Simulation summary

| Formula | Symmetry | Case | Functional | Result |
|---|---|---|---|---|
| orthorhombic NaCoO2 (sodium cobalt oxide) | Pmmn | - | MACE-MPA-0+D3(BJ) (machine-learned potential) | energy relative to the R-3m structure 30.89 meV/atom |
| InScO3 | R32 | - | DFT (PBE) | computed band gap 2.78 eV |
| orthorhombic W2C (tungsten semicarbide) | Pbcn | - | r2SCAN meta-GGA | volume 12.5 Å³ per atom |
| orthorhombic KBiMnO4 | Pna2_1 | - | PBE+U | energy of formation -1.69 eV per atom |
| MgLaYO4 | I4mm | - | MACE-MPA-0 (machine-learned potential) | lowest optical phonon at the zone centre (negative if imaginary) -98.88 cm⁻¹ |
| γ-TeO2 | P212121 | +0.75% biaxial strain in the (001) plane | MACE-MPA-0 (machine-learned potential) | energy relative to the unstrained cell 0.287 meV/atom; mean in-plane stress, positive in tension 0.357 GPa |
| Nowotny–Juza lithium zinc nitride | - | +0.8% isotropic strain within the (110) plane | CHGNet 0.3.0 (machine-learned potential) | energy relative to the unstrained cell 0.549 meV/atom; mean in-plane stress, positive in tension 1.224 GPa |
| monoclinic ordered Ba0.5Sr0.5Hf0.5Zr0.5O3 | P2/m | at a pressure of 4 GPa | SCAN | volume 13.9 Å³ per atom |
| InGa7Se7S | P3m1 | +2% uniaxial strain along [11-20] | PBE+D3(BJ) | volume 25.1 Å³ per atom |
| orthorhombic MgSiAs2O8 | Amm2 | -2% uniaxial deformation along [010] | DFT (PBEsol) | energy relative to the unstrained cell 4.194 meV/atom; uniaxial stress, positive in tension -5.747 GPa |
| Y6ScInN8 | C2/m | - | HSEsol | computed band gap 1.40 eV |
| ThCr2Si2-type SrPd2Sb2 | I4/mmm | +0.75% biaxial strain in the (001) plane | PET-MAD-S 1.6 (machine-learned potential) | volume 23.9 Å³ per atom |